First-principles data

Crystal	Symmetry	System	Method	Result
D022 VPt₃ (100) surface	I4/mmm, #139	t_film = 5.8 Å	DFT-PBEsol	mean NN distance 2.665 Å; height difference between the highest and lowest nuclei in the film 3.806 Å; minimum nearest-neighbour distance 2.638 Å
Ba₂N₂F (010) surface	C2/c, #15	t_film = 6.2 Å	r²SCAN+SOC	theoretical energy band gap 0.00 eV